We ran PBE+D3(BJ) on trigonal Cd2STe in P3m1 and found that its minimum optical phonon frequency ω_min at the Γ point (imaginary modes negative) is 27.30 cm⁻¹.